First-principles data

alpha-aluminum(III) oxide, La on the Al site adjacent to La on the Al site (La_Al–La_Al), global-minimum configuration found for each charge state by DD-r2SCAN (remark: not checked against measurements) → lowest principal value of the elastic dipole (positive if it expands the crystal) (charge 0) 36.9 eV, middle principal value of the elastic dipole (positive if it expands the crystal) (charge 0) 71.8 eV, highest principal value of the elastic dipole (positive if it expands the crystal) (charge 0) 75.6 eV
cubic scandium sesquioxide (No. 206), Fe on the Sc site adjacent to a vacancy on the Sc sublattice (Fe_Sc–V_Sc), at the global minimum of its migration energy profile by PBEsol (remark: a rival form or path lies close; the supercell may bias an open shell's anisotropy; not checked against measurements) → lowest principal value of the elastic dipole (positive if it expands the crystal) (charge -3, Fermi level at the valence band top) 4.0 eV, middle principal value of the elastic dipole (positive if it expands the crystal) (charge -3, Fermi level at the valence band top) 4.8 eV, highest principal value of the elastic dipole (positive if it expands the crystal) (charge -3, Fermi level at the valence band top) 11.6 eV
monoclinic hafnium(IV) oxide (No. 14), Sr on the Hf site adjacent to W on the Hf site (Sr_Hf–W_Hf), global-minimum configuration found for each charge state by r2SCAN (remark: the supercell may bias an open shell's anisotropy; not checked against measurements) → lowest principal value of the elastic dipole (positive if it expands the crystal) (charge -2, Fermi level at the valence band top) 11.8 eV, middle principal value of the elastic dipole (positive if it expands the crystal) (charge -2, Fermi level at the valence band top) 13.3 eV, highest principal value of the elastic dipole (positive if it expands the crystal) (charge -2, Fermi level at the valence band top) 24.0 eV
CaF2 (Fm-3m), La on Ca's site next to Na on Ca's site, in its lowest form at each charge by DD-r2SCAN (remark: the supercell may bias an open shell's anisotropy; not checked against measurements) → lowest principal value of the elastic dipole (positive if it expands the crystal) (charge -1, Fermi level at the valence band top) 7.0 eV, middle principal value of the elastic dipole (positive if it expands the crystal) (charge -1, Fermi level at the valence band top) 9.6 eV, highest principal value of the elastic dipole (positive if it expands the crystal) (charge -1, Fermi level at the valence band top) 10.7 eV
wurtzite aluminium nitride (No. 186), Ge on the Al site adjacent to Zr on the Al site (Ge_Al–Zr_Al), global-minimum configuration found for each charge state by HSE06 (remark: the pair may not be bound; not checked against measurements) → lowest principal value of the elastic dipole (positive if it expands the crystal) (charge +2, Fermi level at the valence band top) 6.9 eV, middle principal value of the elastic dipole (positive if it expands the crystal) (charge +2, Fermi level at the valence band top) 8.7 eV, highest principal value of the elastic dipole (positive if it expands the crystal) (charge +2, Fermi level at the valence band top) 20.0 eV
beta-trisilicon tetranitride, Al on the Si site adjacent to C on the Si site (Al_Si–C_Si), global-minimum configuration found for each charge state by r2SCAN (remark: the pair may not be bound; the supercell may bias an open shell's anisotropy; not checked against measurements) → lowest principal value of the elastic dipole (positive if it expands the crystal) (charge -2, Fermi level at the valence band top) -6.5 eV, middle principal value of the elastic dipole (positive if it expands the crystal) (charge -2, Fermi level at the valence band top) -1.2 eV, highest principal value of the elastic dipole (positive if it expands the crystal) (charge -2, Fermi level at the valence band top) 16.1 eV
diamond cubic Si (Fd-3m), Au on Si's site next to interstitial Fe, in its lowest form at each charge by DD-r2SCAN (remark: the spin is unsure) → lowest principal value of the elastic dipole (positive if it expands the crystal) (charge +1, Fermi level at the valence band top) -1.0 eV, middle principal value of the elastic dipole (positive if it expands the crystal) (charge +1, Fermi level at the valence band top) 2.3 eV, highest principal value of the elastic dipole (positive if it expands the crystal) (charge +1, Fermi level at the valence band top) 12.0 eV
zinc-blende GaSb (F-43m), vacancy of Sb, in its lowest form at each charge by DD-r2SCAN (remark: not checked against measurements) → lowest principal value of the elastic dipole (positive if it expands the crystal) (charge +1, Fermi level at the valence band top) -11.2 eV, middle principal value of the elastic dipole (positive if it expands the crystal) (charge +1, Fermi level at the valence band top) -0.8 eV, highest principal value of the elastic dipole (positive if it expands the crystal) (charge +1, Fermi level at the valence band top) 0.4 eV
boron nitride (No. 216), Be on the B site adjacent to Mg on the B site (Be_B–Mg_B), global-minimum configuration found for each charge state by DD-r2SCAN (remark: not checked against measurements) → lowest principal value of the elastic dipole (positive if it expands the crystal) (charge 0) 24.2 eV, middle principal value of the elastic dipole (positive if it expands the crystal) (charge 0) 32.6 eV, highest principal value of the elastic dipole (positive if it expands the crystal) (charge 0) 37.0 eV
magnesium monoxide (No. 225), Ar interstitial (Ar_i), at the global minimum of its migration energy profile by PBEsol (remark: a rival form or path lies close; not checked against measurements) → lowest principal value of the elastic dipole (positive if it expands the crystal) (charge 0) 33.2 eV, middle principal value of the elastic dipole (positive if it expands the crystal) (charge 0) 33.2 eV, highest principal value of the elastic dipole (positive if it expands the crystal) (charge 0) 34.4 eV
β-Ga2O3 (C2/m), Ca on Ga's site next to Fe on Ga's site, in its lowest form at each charge by HSE06 (remark: the supercell may bias an open shell's anisotropy; not checked against measurements) → lowest principal value of the elastic dipole (positive if it expands the crystal) (charge -1, Fermi level at the valence band top) 15.0 eV, middle principal value of the elastic dipole (positive if it expands the crystal) (charge -1, Fermi level at the valence band top) 16.5 eV, highest principal value of the elastic dipole (positive if it expands the crystal) (charge -1, Fermi level at the valence band top) 18.4 eV
4H-carborundum, Mg on the Si site adjacent to S on the C site (Mg_Si–S_C), global-minimum configuration found for each charge state by HSE06 (remark: not checked against measurements) → lowest principal value of the elastic dipole (positive if it expands the crystal) (charge +1, Fermi level at the valence band top) 14.1 eV, middle principal value of the elastic dipole (positive if it expands the crystal) (charge +1, Fermi level at the valence band top) 23.5 eV, highest principal value of the elastic dipole (positive if it expands the crystal) (charge +1, Fermi level at the valence band top) 29.3 eV
wurtzite ZnO (P63mc), Ga on Zn's site next to Na on Zn's site, in its lowest form at each charge by HSE06 (remark: not checked against measurements) → lowest principal value of the elastic dipole (positive if it expands the crystal) (charge 0) 3.1 eV, middle principal value of the elastic dipole (positive if it expands the crystal) (charge 0) 4.0 eV, highest principal value of the elastic dipole (positive if it expands the crystal) (charge 0) 5.0 eV
monoclinic ZrO2 (P21/c), N on O's site next to N on O's site, in its lowest form at each charge by HSE06 (remark: the supercell may bias an open shell's anisotropy; not checked against measurements) → lowest principal value of the elastic dipole (positive if it expands the crystal) (charge +3, Fermi level at the valence band top) 1.7 eV, middle principal value of the elastic dipole (positive if it expands the crystal) (charge +3, Fermi level at the valence band top) 8.3 eV, highest principal value of the elastic dipole (positive if it expands the crystal) (charge +3, Fermi level at the valence band top) 11.9 eV
quartz (silicon(IV) oxide) (No. 154), Al on the Si site adjacent to F on the O site (Al_Si–F_O), global-minimum configuration found for each charge state by HSEsol (remark: the pair may not be bound; not checked against measurements) → lowest principal value of the elastic dipole (positive if it expands the crystal) (charge -2, Fermi level at the valence band top) -2.9 eV, middle principal value of the elastic dipole (positive if it expands the crystal) (charge -2, Fermi level at the valence band top) 3.0 eV, highest principal value of the elastic dipole (positive if it expands the crystal) (charge -2, Fermi level at the valence band top) 6.2 eV
diamond-cubic germanium, Al-vacancy complex (Al_Ge–V_Ge), global-minimum configuration found for each charge state by r2SCAN → lowest principal value of the elastic dipole (positive if it expands the crystal) (charge -2, Fermi level at the valence band top) -24.5 eV, middle principal value of the elastic dipole (positive if it expands the crystal) (charge -2, Fermi level at the valence band top) -8.6 eV, highest principal value of the elastic dipole (positive if it expands the crystal) (charge -2, Fermi level at the valence band top) -3.2 eV
CuAu-I ordered In0.5Ga0.5As, Si on the Ga site adjacent to Zn on the Ga site (Si_Ga–Zn_Ga), ordered phase of the alloy, minimum-energy defect configuration at each q by HSE06 (remark: not checked against measurements) → lowest principal value of the elastic dipole (positive if it expands the crystal) (charge 0) -2.1 eV, middle principal value of the elastic dipole (positive if it expands the crystal) (charge 0) -1.8 eV, highest principal value of the elastic dipole (positive if it expands the crystal) (charge 0) -1.6 eV
wurtzite gallium mononitride (No. 186), F on the N site adjacent to a vacancy on the Ga sublattice (F_N–V_Ga), global-minimum configuration found for each charge state by HSE06 (remark: not checked against measurements) → lowest principal value of the elastic dipole (positive if it expands the crystal) (charge 0) 4.5 eV, middle principal value of the elastic dipole (positive if it expands the crystal) (charge 0) 6.3 eV, highest principal value of the elastic dipole (positive if it expands the crystal) (charge 0) 7.4 eV
HfZrO4 (Pc), La on Zr's site next to a vacancy of O, an ordered alloy, in its lowest form at each charge by DD-r2SCAN (remark: the supercell may bias an open shell's anisotropy; not checked against measurements) → lowest principal value of the elastic dipole (positive if it expands the crystal) (charge 0) 9.3 eV, middle principal value of the elastic dipole (positive if it expands the crystal) (charge 0) 12.1 eV, highest principal value of the elastic dipole (positive if it expands the crystal) (charge 0) 13.5 eV
ZnTe (F-43m), P on Te's site next to a vacancy of Te, in its lowest form at each charge by HSE06 (remark: not checked against measurements) → lowest principal value of the elastic dipole (positive if it expands the crystal) (charge +1, Fermi level at the valence band top) 1.5 eV, middle principal value of the elastic dipole (positive if it expands the crystal) (charge +1, Fermi level at the valence band top) 1.5 eV, highest principal value of the elastic dipole (positive if it expands the crystal) (charge +1, Fermi level at the valence band top) 2.7 eV
cubic diamond (carbon), substitutional Al adjacent to a native C interstitial (Al_C–C_i), global-minimum configuration found for each charge state by r2SCAN → lowest principal value of the elastic dipole (positive if it expands the crystal) (charge -2, Fermi level at the valence band top) 33.7 eV, middle principal value of the elastic dipole (positive if it expands the crystal) (charge -2, Fermi level at the valence band top) 46.0 eV, highest principal value of the elastic dipole (positive if it expands the crystal) (charge -2, Fermi level at the valence band top) 97.3 eV
rhombohedral lanthanum aluminium oxide (No. 167), Si on the Al site adjacent to a vacancy on the Al sublattice (Si_Al–V_Al), global-minimum configuration found for each charge state by DD-r2SCAN (remark: rough, as the host's stress is far from linear; not checked against measurements) → lowest principal value of the elastic dipole (positive if it expands the crystal) (charge -2, Fermi level at the valence band top) 3.7 eV, middle principal value of the elastic dipole (positive if it expands the crystal) (charge -2, Fermi level at the valence band top) 4.7 eV, highest principal value of the elastic dipole (positive if it expands the crystal) (charge -2, Fermi level at the valence band top) 5.8 eV
WC-type tantalum(III) nitride, Mo on the Ta site adjacent to a vacancy on the Ta sublattice (Mo_Ta–V_Ta), at the global minimum of its migration energy profile by RPBE (remark: a rival form or path lies close; not checked against measurements) → lowest principal value of the elastic dipole (positive if it expands the crystal) -23.4 eV, middle principal value of the elastic dipole (positive if it expands the crystal) -5.9 eV, highest principal value of the elastic dipole (positive if it expands the crystal) -5.6 eV
ZB gallium monoarsenide, O on the As site adjacent to Si on the Ga site (O_As–Si_Ga), global-minimum configuration found for each charge state by DD-r2SCAN → lowest principal value of the elastic dipole (positive if it expands the crystal) (charge 0) -16.6 eV, middle principal value of the elastic dipole (positive if it expands the crystal) (charge 0) -13.5 eV, highest principal value of the elastic dipole (positive if it expands the crystal) (charge 0) 0.1 eV
cubic diindium trioxide, W on the In site adjacent to a native O interstitial (W_In–O_i), global-minimum configuration found for each charge state by DD-r2SCAN (remark: not checked against measurements) → lowest principal value of the elastic dipole (positive if it expands the crystal) (charge +1, Fermi level at the valence band top) -2.7 eV, middle principal value of the elastic dipole (positive if it expands the crystal) (charge +1, Fermi level at the valence band top) 3.0 eV, highest principal value of the elastic dipole (positive if it expands the crystal) (charge +1, Fermi level at the valence band top) 4.5 eV
cubic aluminium arsenide, Zn on the Al site (Zn_Al), global-minimum configuration found for each charge state by DD-r2SCAN (remark: not checked against measurements) → lowest principal value of the elastic dipole (positive if it expands the crystal) (charge 0) -4.3 eV, middle principal value of the elastic dipole (positive if it expands the crystal) (charge 0) 2.3 eV, highest principal value of the elastic dipole (positive if it expands the crystal) (charge 0) 2.3 eV
zinc-blende gallium monophosphide (No. 216), Cd on the Ga site adjacent to Cd on the Ga site (Cd_Ga–Cd_Ga), global-minimum configuration found for each charge state by HSE06 (remark: not checked against measurements) → lowest principal value of the elastic dipole (positive if it expands the crystal) (charge -1, Fermi level at the valence band top) 4.1 eV, middle principal value of the elastic dipole (positive if it expands the crystal) (charge -1, Fermi level at the valence band top) 12.2 eV, highest principal value of the elastic dipole (positive if it expands the crystal) (charge -1, Fermi level at the valence band top) 12.7 eV
ZrSiO4 (I41/amd), interstitial Mo, in the lowest form on its migration path by PBEsol (remark: the supercell may bias an open shell's anisotropy; not checked against measurements) → lowest principal value of the elastic dipole (positive if it expands the crystal) (charge +2, Fermi level at the valence band top) 11.3 eV, middle principal value of the elastic dipole (positive if it expands the crystal) (charge +2, Fermi level at the valence band top) 11.9 eV, highest principal value of the elastic dipole (positive if it expands the crystal) (charge +2, Fermi level at the valence band top) 23.5 eV
cubic yttrium sesquioxide (No. 206), Ca on the Y site adjacent to Ge on the Y site (Ca_Y–Ge_Y), global-minimum configuration found for each charge state by DD-r2SCAN (remark: the supercell may bias an open shell's anisotropy; not checked against measurements) → lowest principal value of the elastic dipole (positive if it expands the crystal) (charge +1, Fermi level at the valence band top) -8.2 eV, middle principal value of the elastic dipole (positive if it expands the crystal) (charge +1, Fermi level at the valence band top) -7.3 eV, highest principal value of the elastic dipole (positive if it expands the crystal) (charge +1, Fermi level at the valence band top) -3.6 eV
Si2N2O (Cmc21), F on O's site next to F on O's site, in its lowest form at each charge by DD-r2SCAN (remark: the pair may not be bound; not checked against measurements) → lowest principal value of the elastic dipole (positive if it expands the crystal) (charge +2, Fermi level at the valence band top) -10.8 eV, middle principal value of the elastic dipole (positive if it expands the crystal) (charge +2, Fermi level at the valence band top) -0.9 eV, highest principal value of the elastic dipole (positive if it expands the crystal) (charge +2, Fermi level at the valence band top) 2.8 eV
anatase titanium(IV) oxide (No. 141), Cu interstitial (Cu_i), at the global minimum of its migration energy profile by r2SCAN (remark: not checked against measurements) → lowest principal value of the elastic dipole (positive if it expands the crystal) (charge +1, Fermi level at the valence band top) 7.6 eV, middle principal value of the elastic dipole (positive if it expands the crystal) (charge +1, Fermi level at the valence band top) 9.4 eV, highest principal value of the elastic dipole (positive if it expands the crystal) (charge +1, Fermi level at the valence band top) 9.4 eV